First-principles data

Crystal & Space group & Functional & Spectral position of the reflectivity minimum [nm] & Reflectivity at the bottom of the spectral dip [%] \\
\hline
SrLa$_{2}$P & R$\bar{3}$m, no. 166 & r2SCAN+rVV10 & 440 & 20 \\
Sc3Ti2TaN6 & C2/m & DFT (r2SCAN) & 410 & 15 \\
Nb$_{4}$AlGeC$_{2}$ & P$\bar{6}$m2, no. 187 & DFT (r2SCAN) & 560 & 44 \\
CaZn$_{3}$Ga$_{2}$ & C2/m, no. 12 & DFT (r2SCAN) & 540 & 59 \\
BaNi$_{2}$Al$_{5}$ & Immm, no. 71 & DFT (r2SCAN) & 610 & 46 \\
YIrGa$_{5}$ & P4/mmm, no. 123 & DFT (r2SCAN) & 410 & 49 \\
Y3HfZr2N6 & C2/m & DFT (r2SCAN) & 480 & 2 \\
Y$_{2}$ScHfN$_{4}$ & P2/m, no. 10 & DFT (r2SCAN) & 630 & 1 \\
La$_{2}$PdCuSi$_{2}$ & P$\bar{6}$m2, no. 187 & DFT (r2SCAN) & 530 & 31 \\
La$_{4}$Au$_{2}$In$_{5}$ & P2/m, no. 10 & DFT (r2SCAN) & 410 & 45 \\
SrSn & Pnma, no. 62 & DFT (r2SCAN) & 470 & 42 \\
tetragonal TbFe₂B₂ & I4/mmm, #139 & DFT (r2SCAN) & 520 & 39 \\